First-principles data

| Formula | System | Method | Remark | Permeation energy barrier ΔE_perm (top of the easiest pathway through the glass, with the free gas as zero) [eV] | Migration energy E_m (deepest site to the peak of the lowest-barrier path across the glass) [eV] |
|---|---|---|---|---|---|
| low-density amorphous SiO₂ | one H2O molecule, at one cell's bottleneck, in a ring of 9 Si and 9 O atoms, centred 2.33 Å from the nearest atom of the undisturbed glass, closest contact H to O 1.86 Å | rev-vdW-DF2 on r2SCAN+rVV10 geometries | not checked against measurements; the glass is a bond-switching model | 0.09 | 0.44 |